Compound  Symmetry  System  Method  Remark  Result
monoclinic Tl5BiSe4(100)  C2/m  8.4 Å thick  TASK  -  calculated minimum direct band gap 1.857 eV
hexagonal FeNi7  P-6m2  -  SCAN+rVV10  doubtful: it includes the strain energy of another functional's geometry  ΔEf 0.0 eV atom⁻¹
monoclinic Au3Ag2Zn2(001)  C2/m  18.9 Å thick  HSE  -  WF 4.5 eV
o-silicon diphosphide  Pnma  sheet, 3 layers thick  HSE06+D3(BJ)  -  ionisation energy 6.0 eV
Sr2Sb2O4BrCl  Pm  -  r²SCAN  -  ΔEf -2.3 eV atom⁻¹
monoclinic RaIrPtSe4O2  C2  -  GGA-PBEsol  -  ΔEf -0.7 eV atom⁻¹
hexagonal Sc6ZnBi2  P-62m  -  GGA-PBEsol  -  ΔEf -0.5 eV atom⁻¹
tetragonal Pd9AgBi2  P4/mmm  Au_Pd (site 2 of 4), substituted fraction x = 1/18  GGA-PBEsol  -  DOS within ~0.4 eV of EF 0.576 states/eV per atom